Computed values

Q: What does transition-state theory on r2SCAN+rVV10 give for the reaction O-H* + MoOCl4 → O-MoOCl3* + HCl at a full inhibitor layer of acetylacetone (enol) (bound by Hacac + OH* → C5H7O2* + H2O; 3.6 per nm²) on a-Al2O3 with a surface OH coverage of 7.2 per nm² (surface cell area 1.11 nm², p = 10 Pa) (remark: not checked against measurements; a product has no bond to the surface, and might desorb; from a constrained structure, not a true saddle; one patch of a glass that a learned potential made; the adsorbed precursor is ionized, so this holds only at about one per cell; the slab has a lower form; with estimated vibrations)?
A: The log10 of the net rate per site in s⁻¹ at 250 °C, ignoring competing reactions is -12.0, the log10 of the net rate per site in s⁻¹ at 400 °C, ignoring competing reactions is -9.5 and the log10 of the net rate per site in s⁻¹ at 550 °C, ignoring competing reactions is -7.8.

Task: estimate the harmonic transition-state theory on r2SCAN+rVV10//rev-vdW-DF2 result for the reaction Pt(MeCp)* → Pt* + (MeCp)* on Si-terminated PtSi(011) (axes b < a < c) (remark: the same calculation in rev-vdW-DF2 missed its lab check on barriers; the saddle is mainly another motion than the bond's breaking).
Answer: log10 of the forward rate coefficient in s⁻¹ at 200 °C 6.4, log10 of the forward rate coefficient in s⁻¹ at 300 °C 7.6, log10 of the forward rate coefficient in s⁻¹ at 400 °C 8.4 and log₁₀(k_−1/s⁻¹), reverse step, per site with θ = 1 for each reacting adsorbate, T = 300 °C 11.0

Q: What does PBEsol give for the band of the bend of SiH bonded to three Si (mixed with the Si-N stretch of NH2 bonded to Si; 7 modes per cell) at the reacting site after the step N-H* + HfCl4 → N-HfCl3* + HCl on Si(100)-(2×1) with coadsorbed NH2 and H (one pair per dimer, all NH2 along one edge of the dimer row) (slab model with a cell area of 1.2 nm²) (remark: the product may have lower forms; less sure, as it couples to atoms that were held)?
A: The intensity-weighted mean harmonic frequency is 583 cm^-1.

Q: What does r2SCAN ΔSCF give for a Zn atom (neighbours O at 1.98, 1.99 and 2.01 Å; H at 1.67 Å; nearest metal Zn at 2.73 Å; 1.67 Å from the defect) at an O vacancy holding one H (charge +1; as H on metal; the missing O was bonded to 1 In, 1 Ga and 2 Zn; nearest metals Zn at 1.9 Å, Zn at 1.9 Å, In at 2.3 Å, Ga at 2.9 Å and Ga at 3.6 Å) in amorphous 1:1:2 indium-gallium-zinc oxide (remark: not checked against measurements; a learned potential made the glass; without the cell's charged background, about 0.2 eV higher per unit of positive charge)?
A: The Zn 2p BE shift vs. mean Zn BE of the defect-free film is 0.42 eV.

Q: What does r2SCAN give for an O atom (bonded to 1 In and 2 Zn; 3.59 Å from the defect) at interstitial H (charge -1; as H on metal; nearest metals Zn at 1.6 Å, In at 1.9 Å, Zn at 2.7 Å, Zn at 2.8 Å and Zn at 2.8 Å) in amorphous In-Zn-O with In:Zn = 1:2 (remark: not checked against measurements; a learned potential made the glass; the structure isn't a minimum in HSE06; usually not the lowest form at this charge; without the cell's charged background, about 0.2 eV higher per unit of positive charge; with the core hole its sign may differ)?
A: The initial-state contribution to the O 1s binding energy shift from the average over O atoms in the defect-free film is 0.18 eV and the O 1s binding energy shift without final-state effects, relative to the same atom in the absence of the defect is 0.12 eV.

Task: estimate the DD-PBE0 on HSE06 geometries result for a P_Si-H_i pair in Si2N2O in Cmc21 (charge +1, spin 1/2, about C1 symmetry, nucleus: H with 2 O at 2.40 to 2.44 Å and 2 N at 2.52 to 2.54 Å, part of the defect and with the most spin) (remark: this charge is never the stable one).
Answer: isotropic hyperfine constant a of the ¹H nucleus 1423 MHz, axial component b of the ¹H hyperfine tensor (with A∥ = a + 2b) 0.78 MHz and Voronoi atomic spin population ρ 0.861 electrons

Task: estimate the HSE06 on r2SCAN geometries result for a Ga atom (bonded to 4 O; 3.23 Å from the defect) at an O vacancy (charge +2; the missing O was bonded to 3 In; nearest metals In at 2.3 Å, In at 2.5 Å, In at 2.7 Å, Ga at 3.2 Å and Ga at 3.6 Å) in InGaZnO4 in a low-density amorphous state at 4.75 g/cm³ (remark: such values missed their lab check; a learned potential made the glass; the sign means little, as η is near 1).
Answer: gallium-71 quadrupolar coupling C_Q -13.2 MHz

Q: What does rev-vdW-DF2 give for the reaction CCHCHCHC* → CHCHCHC* + C* on Si-terminated ZrSi2(021) (axes c < a < b) (remark: not checked against measurements)?
A: The energy change of the surface reaction, each species adsorbed on its own is -0.61 eV.

Q: What does transition-state theory on r2SCAN+rVV10 give for the reaction Ru(EtCp)2 → C14H17Ru* + H* (by C-H scission; Ru(EtCp)2 = bis(ethylcyclopentadienyl)ruthenium) at a full inhibitor layer of trimethoxy(propyl)silane (bound by Si(nPr)(OMe)3 → SiC5H13O2* + CH2O* + ½ H2; 2.0 per nm²), less one molecule per cell, on bare W(110) slab (surface cell area 1.48 nm², p = 10 Pa) (remark: not checked against measurements; the reference layer relaxed to a lower form; with estimated vibrations)?
A: The log10 of the net rate per site in s⁻¹ at 150 °C, ignoring competing reactions is 4.2, the log10 of the net rate per site in s⁻¹ at 250 °C, ignoring competing reactions is 4.1 and the log10 of the net rate per site in s⁻¹ at 350 °C, ignoring competing reactions is 4.1.

Task: estimate the ωB97M-V//ωB97X-D3(BJ) result for formation of the Cl⁺ fragment ion from gaseous NiCl2(PH3)⁺ by neutral loss of NiCl(PH3) (remark: not checked against measurements; the double hybrid and the other functionals disagree).
Answer: E_diss at 0 K 6.56 eV

Task: estimate the PBEsol ΔSCF on r2SCAN geometries result for interstitial Zr in monoclinic ZrO2 in P21/c (charge +2, atom: Zr with 7 O at 2.12 to 2.48 Å and 2 Zr at 2.56 to 2.82 Å, part of the defect) (remark: such values missed their lab check, which had only other elements).
Answer: Zr 3d core-electron binding energy shift (ΔCEBE) relative to the pristine lattice -1.54 eV

Q: What does HSE06 give for monoclinic Hf0.5Zr0.5O2 of space group P21/c doped with La (3.12% of cation sites) and Gd (3.12% of cation sites), compensated by vacancies on 1.56% of O sites (zero external stress, random alloy modelled by one Hf15Zr15LaGdO63 SQS) (remark: not checked against measurements; 4f levels left out)?
A: The calculated band gap E_g (counting any defect levels) is 5.15 eV.